DFT results

Crystal; Space group; Case; Method; Remark; Result
NaSbTe2; R-3m; +3.6% uniaxial strain along [0001]; DFT (LDA); -; conduction-band effective mass 0.13 m0
SbGaAlP3; P3m1; -; DFT-PBE; -; mean atomic volume 24.4 A^3/atom
WSeTe; -; two-dimensional (2D) nanosheet, +0.5% biaxial strain in its plane; PET-OMat-S (machine-learned potential); -; "energy relative to the unstrained structure 0.660 meV/atom; average in-plane stress (tensile positive) 0.615 N/m"
HgZnS2; #186; +2.4% uniaxial strain along [11-20]; Stillinger-Weber (force field); -; mean atomic volume 22.5 A^3/atom
In3Ga2AlP6; #8; -; GFN1-xTB (tight binding); without LO-TO splitting; highest Γ-point phonon frequency 387 cm^-1
hcp iridium; #194; -3% biaxial strain in the (0001) plane; GFN1-xTB (tight binding); -; "energy relative to the unstrained structure 27.26 meV/atom; half-trace of the in-plane stress tensor (compression negative) -10.44 GPa"
Ba2SnTiO6; #38; +1% uniaxial strain along [001]; PET-OMAD-S (machine-learned potential); -; "energy relative to the unstrained structure 0.793 meV/atom; applied uniaxial stress (σ > 0 for tension) 1.853 GPa"
Ga2PCl; #166; -; DFT-PBE; -; density of electronic states g(E) within roughly 0.2 eV on either side of the Fermi level 0.337 states/eV per atom